DFT results

crystal, case, functional, remark, "log10 of the site-normalized net reaction rate in s⁻¹ at 150 °C, with competing channels neglected", "log10 of the site-normalized net reaction rate in s⁻¹ at 250 °C, with competing channels neglected", "log10 of the site-normalized net reaction rate in s⁻¹ at 350 °C, with competing channels neglected", "log10 of the site-normalized net reaction rate in s⁻¹ at 450 °C, with competing channels neglected"
amorphous Si3N4 with 4.3 NH2 and 4.3 NH per nm², "reaction RuCpEt(CO)2 → RuC9H10O2* (in which the surface's Si-N bond parts; RuCpEt(CO)2 = dicarbonyl(cyclopentadienyl)(ethyl)ruthenium), 1.16 nm² cell, gas at 10 Pa", transition-state theory on optB88-vdW//r2SCAN+rVV10, "r2SCAN+rVV10 missed its lab check on sticking probabilities; its edge-sharing tetrahedra may be unusually reactive; one patch of a glass that a learned potential made; the product can fall back, so it assumes a further step that takes 1 s; the slab has a lower form", -6.3, -7.6, -8.8, -9.7